formula & system & method & remark & molecular ΔE_ads (negative for binding) [eV] \\
\hline
amorphous HfO2 with 6.7 OH per 100 Å² of surface & Hf(NO3)4 adsorbed on a full inhibitor layer of acetic acid (bound by AcOH + OH* → C2H3O2* + H2O; 6.7 per nm²), 1.19 nm² cell & r2SCAN+rVV10 & not checked against measurements; one patch of a glass that a learned potential made & -1.76 \\
clean (110) facet of W & bis(acetylacetonato)dioxomolybdenum adsorbed on a full inhibitor layer of (dimethylamino)trimethylsilane (bound by SiMe3(NMe2) → SiC5H14N* + ½ H2; 2.0 per nm²), less one molecule per cell,, 1.48 nm² cell & r2SCAN+rVV10 & not checked against measurements & -5.60 \\
clean (111) facet of Cu & (cyclopentadienyl)trimethoxohafnium adsorbed on a full inhibitor layer of butanethiol (bound by BuSH → C4H9S* + ½ H2; 6.1 per nm²), 1.48 nm² cell & rev-vdW-DF2//r2SCAN+rVV10 & not checked against measurements & -0.39 \\
amorphous SiO2 with 4.1 OH per 100 Å² of surface & (ethylcyclopentadienyl)(pyrrolyl)ruthenium adsorbed on a full inhibitor layer of (dimethylamino)trimethylsilane (bound by SiMe3(NMe2) + H* → SiC3H9* + C2H7N; 2.8 per nm²), less one molecule per cell,, 1.45 nm² cell & HSE06-D3(BJ)//r2SCAN+rVV10 & not checked against measurements; one patch of a glass that a learned potential made; the slab has a lower form & -0.78 \\